compound & space group & system & functional & remark & calculated smallest direct gap [eV] & measured \\
\hline
GaSbSe$_{2}$Te & - & freestanding sheet & DFT-PBEsol & doubtful: the gap is so narrow that the bands may be crossed or inverted & 0.917 & - \\
PtS$_{4}$Zr & P2/m, no. 10 & under biaxial strain of -3% in the (100) plane & GW (G0W0 from PBEsol) & - & 1.320 & - \\
AuBr & - & sheet, +1% biaxial strain in its plane & PBE0@PBE & - & 3.869 & - \\
ordered AlP$_{0.25}$As$_{0.5}$Sb$_{0.25}$ & R3m, no. 160 & +1% uniaxial deformation along [0001], cell otherwise fixed & DFT-r2SCAN & - & 1.208 & - \\
Bi$_{2}$O$_{2}$S & I4/mmm, no. 139 & - & HSE06@PBE & - & 2.261 & - \\
ordered BaTi$_{0.5}$Zr$_{0.5}$O$_{3}$ & P4/mmm, no. 123 & at p = 6 GPa & DFT-PBEsol & - & 2.038 & - \\
S$_{4}$SnTi & - & freestanding sheet, under an in-plane biaxial strain of +2% & PW91 & - & 0.660 & - \\
ordered Hf$_{0.5}$Zr$_{0.5}$O$_{2}$ & P$\bar{4}$m2, no. 115 & - & DFT (LDA) & - & 4.253 & - \\
ordered In$_{0.4}$Al$_{0.6}$As$_{0.2}$Sb$_{0.8}$ & Imm2, no. 44 & - & PBE0 & - & 1.580 & - \\
Li$_{2}$NbO$_{6}$P & R3, no. 146 & - & HSE06@PBE & - & 5.386 & - \\
SnGeTi2O8 & Pmmm & +1.6% uniaxial strain along [001] & MS2 & - & 1.764 & - \\
GaIn$_{2}$O$_{6}$Sc & R3, no. 146 & - & GW (G0W0 from PBEsol) & - & 4.017 & - \\
ZrTi3N4Cl4 & Cmm2 & - & PBE+D3(BJ) & - & 0.821 & - \\
Pb2SnTiO6 & Imm2 & - & DFT-HSE06 & - & 4.166 & - \\
Ba$_{2}$O$_{6}$SbTa & Fm$\bar{3}$m, no. 225 & - & HSEsol & - & 2.572 & - \\
HfO$_{6}$PbSnZr & Imm2, no. 44 & using the SnPbZrTiO$_{6}$ cell parameters & DFT-PBEsol & - & 2.046 & - \\
CdO$_{2}$Sn & P4mm, no. 99 & at p = 4.5 GPa & PBE+D3(BJ) & - & 1.019 & - \\
ordered In$_{0.5}$Al$_{0.5}$P$_{0.5}$As$_{0.5}$ & Pmm2, no. 25 & - & HSE06@PBE & - & 1.812 & - \\
HfIn$_{2}$O$_{6}$Sr & R32, no. 155 & at p = 12 GPa & DFT-PBE & - & 2.919 & - \\
ordered InGa$_{0.5}$Al$_{0.5}$O$_{3}$ & Cm, no. 8 & - & DFT-r2SCAN & - & 2.584 & - \\
TlI-type SSn & - & - & r2SCAN+rVV10 & - & 0.978 & SSn (orthorhombic, Pnma): smallest direct gap = 1.3 eV \\
Bi$_{3}$SbTe$_{6}$ & - & freestanding sheet & DFT-HSE06 & - & 1.548 & - \\
NaH & Fm-3m & +2.4% uniaxial strain along [001] & PBE+D3(BJ) & - & 4.734 & - \\
Al$_{2}$As$_{3}$Ga & P3m1, no. 156 & - & r2SCAN+D3(BJ)-ATM & - & 1.669 & - \\